With HISS, we obtain for a Ga vacancy with added 3 H near the interface of amorphous SiO2 on amorphous InGaZnO4 (model 2) (2.4 Å from interface 1 on the amorphous InGaZnO$_4$ side) (remark: one site in one model; a metastable level in HSE06; includes a wider rearrangement of the stack; an unsure charge correction; the same calculation in HSE06 missed its lab check) a (+4/+3) charge transition level above the VBM of amorphous InGaZnO$_4$ of 1.57 eV and a (+3/+2) charge transition level above the VBM of amorphous InGaZnO$_4$ of 1.51 eV.
With TASK, we obtain for an O vacancy with Mg in place of Hf beside it near the interface of amorphous HfO2 on amorphous InGaZnO4 (0.0 Å into the amorphous HfO2 from interface 1) (remark: one site in one model; one charge is only metastable; includes a wider rearrangement of the stack; the same calculation in HSE06 missed its lab check) a (0/-1) charge transition level above the VBM of amorphous InGaZnO$_4$ of 4.36 eV, a (0/-2) charge transition level above the VBM of amorphous InGaZnO$_4$ of 3.48 eV and a (-1/-2) charge transition level above the VBM of amorphous InGaZnO$_4$ of 2.60 eV.